Computed values

According to vdW-DF3-opt1, Au substituting for Pt in Pt2In3 (P-3m1) (1 in 18) has a density of states within about 0.4 eV of the Fermi energy of 0.251 states/eV per atom.